First-principles data

[MACE-MPA-0 (machine-learned potential)] rhombohedral Ni4Mo [R-3m]: lowest q = 0 optical phonon frequency ν_opt (minus sign if imaginary) = 73.27 cm-1
[r2SCAN] TaPd5 [Cmmm], +2.4% biaxial strain in the (010) plane, other dimensions held: lowest q = 0 optical phonon frequency ν_opt (minus sign if imaginary) = 79.54 cm-1
[PBEsol] tetragonal ordered Cd0.75Zn0.25Te [I-42m]: lowest q = 0 optical phonon frequency ν_opt (minus sign if imaginary) = 37.16 cm-1
[PBEsol] tetragonal Mo5V2Ta [I4/mmm], on the lattice of TaNb2Mo5: lowest q = 0 optical phonon frequency ν_opt (minus sign if imaginary) = 126.9 cm-1
[HSE06] rhombohedral AgAuCl6 [R-3], -0.5% biaxial strain in the (0001) plane: lowest q = 0 optical phonon frequency ν_opt (minus sign if imaginary) = 55.16 cm-1
[r²SCAN+D4] orthorhombic SrO3 [Aea2], +4.5% shear strain between [100] and [010]: lowest q = 0 optical phonon frequency ν_opt (minus sign if imaginary) = 63.15 cm-1, mean high-frequency relative permittivity = 2.872, long-wavelength refractive index n_∞ averaged over polarisation directions = 1.695
[MACE-MPA-0 (machine-learned potential)] tetragonal ordered GeS0.75Se0.25 [P4/mmm]: lowest q = 0 optical phonon frequency ν_opt (minus sign if imaginary) = -105.6 cm-1
[EAM (force field)] tetragonal Au6PdMg [I4/mmm]: lowest q = 0 optical phonon frequency ν_opt (minus sign if imaginary) = 56.79 cm-1
[r2SCAN] In4As3Sb [R3m], -1% biaxial strain in the (0001) plane: lowest q = 0 optical phonon frequency ν_opt (minus sign if imaginary) = 31.11 cm-1
[HSE06] tetragonal GaPtCoTi [I-4m2]: lowest q = 0 optical phonon frequency ν_opt (minus sign if imaginary) = 142.6 cm-1
[r2SCAN] MgZn3SeTe3 [R3m]: lowest q = 0 optical phonon frequency ν_opt (minus sign if imaginary) = 33.42 cm-1, mean high-frequency relative permittivity = 6.773, long-wavelength refractive index n_∞ averaged over polarisation directions = 2.603
[PBEsol] tetragonal Co2ZrLa [P4/mmm]: lowest q = 0 optical phonon frequency ν_opt (minus sign if imaginary) = 49.87 cm-1
[PET-OMAD-S (machine-learned potential)] tetragonal AlScMg2 [P4/mmm]: lowest q = 0 optical phonon frequency ν_opt (minus sign if imaginary) = 175.1 cm-1
[PBEsol] orthorhombic Al2InP3 [Immm], on the lattice of GaAl2P3: lowest q = 0 optical phonon frequency ν_opt (minus sign if imaginary) = 95.59 cm-1
[HSE06] tetragonal GaNi2Hf3 [P4/mmm]: lowest q = 0 optical phonon frequency ν_opt (minus sign if imaginary) = 27.50 cm-1
[r2SCAN] NiAs-type barium oxide, +2.4% uniaxial strain along [1-100]: lowest q = 0 optical phonon frequency ν_opt (minus sign if imaginary) = 78.01 cm-1, mean high-frequency relative permittivity = 4.169, long-wavelength refractive index n_∞ averaged over polarisation directions = 2.042 [experiment: unstrained BaO (Fm-3m): electronic permittivity = 3.9 (from n squared), refractive index = 1.98 (at 589.3 nm, 293 K)]
[HSE06] trigonal ordered In0.5Ga0.25Al0.25P [P3m1], at 4 GPa: lowest q = 0 optical phonon frequency ν_opt (minus sign if imaginary) = 46.57 cm-1
[r2SCAN] trigonal AlLaCN2O2 [P3m1]: lowest q = 0 optical phonon frequency ν_opt (minus sign if imaginary) = -200.2 cm-1, mean high-frequency relative permittivity = 4.247, long-wavelength refractive index n_∞ averaged over polarisation directions = 2.061, birefringence Δn (n_e − n_o) = 0.396
[PBEsol] cubic Zn2TiMg [Fm-3m]: lowest q = 0 optical phonon frequency ν_opt (minus sign if imaginary) = 140.6 cm-1, average distance an electron travels between collisions at 300 K = 11.16 nm
[PBEsol] cubic IrNaCs2Cl6 [Fm-3m]: lowest q = 0 optical phonon frequency ν_opt (minus sign if imaginary) = 48.57 cm-1, mean high-frequency relative permittivity = 3.344, long-wavelength refractive index n_∞ averaged over polarisation directions = 1.829, birefringence Δn (n_e − n_o) = 0.000
[PBEsol] rhombohedral B5Al2P4As3 [R3m]: lowest q = 0 optical phonon frequency ν_opt (minus sign if imaginary) = 56.22 cm-1
[HISS] rhombohedral BiMgO3 [R-3], +2% biaxial strain in the (10-10) plane: lowest q = 0 optical phonon frequency ν_opt (minus sign if imaginary) = 95.97 cm-1
[r2SCAN] KYS2 [P-3m1]: lowest q = 0 optical phonon frequency ν_opt (minus sign if imaginary) = 83.46 cm-1, mean high-frequency relative permittivity = 4.362, long-wavelength refractive index n_∞ averaged over polarisation directions = 2.088, birefringence Δn (n_e − n_o) = -0.231
[r2SCAN] orthorhombic ordered Mg0.5Cd0.5S0.5Se0.5 [Pmm2], at 0.5 GPa: lowest q = 0 optical phonon frequency ν_opt (minus sign if imaginary) = 65.73 cm-1, average lattice thermal conductivity at 300 K = 9.578 W/mK, mean κ_lat of the monoisotopic crystal at T = 300 K = 9.951 W/mK
[HSEsol] tetragonal PbCuSr [I4_1md]: lowest q = 0 optical phonon frequency ν_opt (minus sign if imaginary) = 48.26 cm-1
[r2SCAN] tetragonal InAuNi2 [P4/mmm]: lowest q = 0 optical phonon frequency ν_opt (minus sign if imaginary) = 99.36 cm-1
[PET-OMat-S+D3(BJ) (machine-learned potential)] CuAu-I ordered InGaAs2 [P-4m2], +3% uniaxial strain along [001], other dimensions held: lowest q = 0 optical phonon frequency ν_opt (minus sign if imaginary) = 53.29 cm-1
[SevenNet-l3i5+D3(BJ) (machine-learned potential)] dehydroxylated pyrophyllite (Al2Si4O11): lowest q = 0 optical phonon frequency ν_opt (minus sign if imaginary) = 63.07 cm-1
[CHGNet 0.3.0 (machine-learned potential)] hexagonal Ti2Se [P6_3/mmc]: lowest q = 0 optical phonon frequency ν_opt (minus sign if imaginary) = 55.84 cm-1
[PBEsol] monoclinic MnAgO2 [C2/m], +2% biaxial strain in the (100) plane, other dimensions held (remark: not the ground state): lowest q = 0 optical phonon frequency ν_opt (minus sign if imaginary) = 83.01 cm-1
[HSE06] monoclinic K4H2ClBr [P2/m], -3% biaxial strain in the (001) plane: lowest q = 0 optical phonon frequency ν_opt (minus sign if imaginary) = 57.42 cm-1
[GFN1-xTB (tight binding)] rhombohedral Ti2ZrSe6 [R-3], +4.5% biaxial strain in the (0001) plane (remark: doubtful: it relaxed to a cell whose proportions differ from the given one's by over 8%): lowest q = 0 optical phonon frequency ν_opt (minus sign if imaginary) = 68.79 cm-1